Task: estimate the LAK on r2SCAN geometries result for a Ga atom (neighbours O at 1.80, 1.83 and 1.89 Å; nearest metal Ga at 2.74 Å; 1.8 Å from the defect) with the most spin in its sphere at an O vacancy holding one H (charge 0; as H on metal; the missing O was bonded to 3 Ga; nearest metals Ga at 1.6 Å, Ga at 1.8 Å, Ga at 2.0 Å, Ga at 3.5 Å and Ga at 3.5 Å) in amorphous Ga-Zn oxide (Ga:Zn = 5:1) (remark: a learned potential made the glass; the structure isn't a minimum in HSE06; this form is never the stable one in HSE06).
Answer: s-orbital spin population in the atom's PAW sphere 0.080 electrons, p-projected spin density integrated over the atomic PAW sphere 0.108 electrons and nd↑ − nd↓ in the atom's PAW sphere 0.010 electrons

Q: What does rev-vdW-DF2 give for the reaction Ru(OH)* → Ru* + OH* on Al-terminated RuAl(100) (remark: this method puts whole depositions too far uphill)?
A: The reaction energy with each species adsorbed separately is -0.47 eV.

Task: estimate the PBEsol on rescaled r2SCAN geometries result for the complex of two titanium atoms replacing two aluminum atoms in tetragonal copper dialuminide (I4/mcm) (θ-phase supercell with 96 lattice sites) (remark: not checked against measurements).
Answer: binding energy Eb in the most energetically favorable arrangement identified (positive values indicate attraction) 0.146 eV

Task: estimate the r2SCAN ΔSCF on r2SCAN+rVV10 geometries result for an F atom (bonded to Xe, and to Hf of the surface) of intact adsorbed XeF2 on hydroxylated monoclinic HfO2(-111), with 2.3 terminal OH and 2.3 bridging OH per nm² (coverage 0.76 per nm²) (remark: its lab check passed, but had no case like this; at best metastable, as a reacted form is lower; less sure, as electrons probably drifted into a level that the hole pulls down).
Answer: F 1s XPS binding energy referred to the vacuum level of the surface before adsorption and calibrated to a single measured peak 690.58 eV

Task: estimate the r²SCAN result for W migration by the vacancy mechanism in Nb4N3 (I4/mmm) (on Nb's site, paired with a vacancy of Nb) (remark: this method missed its lab check).
Answer: extrinsic diffusion activation energy (fixed vacancy concentration) 3.66 eV

Task: estimate the rev-vdW-DF2 result for the reaction Ta(CH3)3Cl2* + H* → Ta(CH3)2Cl2* + CH4* on Si-terminated TaSi2(10-12).
Answer: dTS(Ta-C), breaking bond 2.49 Å, C–H distance in the transition state, forming bond 1.61 Å, imaginary frequency of the transition state (magnitude, rigid slab) 854 cm-1, net Bader charge of the adsorbate at the transition state -0.96 e and zero-point energy contribution to the forward activation barrier -0.03 eV

Q: What does r2SCAN+rVV10//rev-vdW-DF2 give for the IrF6* + AlI3* → IrF5* + AlFI3* step on the (110) surface of IrAl with mixed Al/Ir termination (remark: this method puts whole depositions too far uphill; the surface itself rearranges; a bond is so stretched that an adsorbate may be little more than its pieces)?
A: The reaction energy with each species adsorbed separately is -3.04 eV.

Q: What does r2SCAN ΔSCF on HSE06 geometries give for a Ge atom (bonded to 4 Ge at 2.42 Å; 8.0 Å into the Ge from the interface) in a stack of pseudomorphic Ge on Si(001) (remark: atoms' shifts narrowly missed their lab check; one small model of the interface)?
A: The Ge 2p core-level shift with respect to the mean binding energy in the germanium interior is 0.00 eV.

Task: estimate the PBEsol on r2SCAN geometries result for interstitial Li in a-SiCN:H with 21 at.% H (q = +1, cell-to-cell mean) (remark: not checked against measurements; the glass is a bond-switching model; the guest binds to a flaw of the glass in some cells).
Answer: barrier for 10 Å migration out of its deepest site 1.31 eV

Q: What does ωB97M-V//ωB97X-D3(BJ) give for the gas-phase dissociative ionization e⁻ + WF5(NCO) → WF5 + NCO⁺ + 2 e⁻ (remark: not checked against measurements)?
A: The 0 K thermochemical limit for the reaction is 15.22 eV.

Task: estimate the r2SCAN-D4/SMD//B3LYP-D4 result for the aqueous cleavage of the Ga-As bond of Ga(OH)2(H2O)-AsH2 (a cluster model of GaAs) by H3PO4 (6 further explicit waters, etchant at 1 mol/L, a path on which the metal first binds the new group) (remark: this method missed its lab check; the change with temperature is unreliable; the metal has fewer neighbors than in many solids, so may react far more easily than its film; the metal may hold too few waters; ωB97M-V's barriers on metals are below measured ones).
Answer: decadic logarithm of the Eyring–Polanyi rate per bond in s⁻¹ at 80 °C with etchant at 1 mol dm⁻³ 2.8 and decadic logarithm of the Eyring–Polanyi rate per bond in s⁻¹ at 160 °C with etchant at 1 mol dm⁻³ 4.6

Q: What does transition-state theory on ωB97M-V//r2SCAN+rVV10 give for the reaction O-H* + MoO2Cl2 → O-MoO2Cl* + HCl at a full inhibitor layer of acetic acid (bound by AcOH + OH* → C2H3O2* + H2O; 4.5 per nm²), less one molecule per cell, on hydroxylated monoclinic ZrO2(-111), with 4.5 bridging OH per nm² (1.33 nm² cell, gas at 10 Pa) (remark: not checked against measurements; with estimated vibrations)?
A: The base-10 logarithm of the per-site net rate in s⁻¹ at 250 °C, assuming no competing reactions is -0.1, the base-10 logarithm of the per-site net rate in s⁻¹ at 400 °C, assuming no competing reactions is 2.8 and the base-10 logarithm of the per-site net rate in s⁻¹ at 550 °C, assuming no competing reactions is 3.6.